Computed values

CoFe₅Rh₂ in I4/mmm was studied in r2SCAN, where its interband imaginary permittivity ε″ at 3 eV equals 22 and its interband imaginary permittivity ε″ at 5 eV equals 6.2.
Within r2SCAN, Au₂GaPd in Fmmm is found to have an interband imaginary permittivity ε″ at 3 eV of 10 and an interband imaginary permittivity ε″ at 5 eV of 6.6.
Within r2SCAN, As₂GeSc₆Te₃ in C2/m is found to have an interband imaginary permittivity ε″ at 3 eV of 10 and an interband imaginary permittivity ε″ at 5 eV of 8.8.
Within r2SCAN, Cu₂Pt₅Y₂Zn in P4/mbm is found to have an interband imaginary permittivity ε″ at 0.5 eV of 61, an interband imaginary permittivity ε″ at 0.75 eV of 63, an interband imaginary permittivity ε″ at 1 eV of 48, an interband imaginary permittivity ε″ at 1.25 eV of 40, an interband imaginary permittivity ε″ at 1.5 eV of 31 and an interband imaginary permittivity ε″ at 2 eV of 23.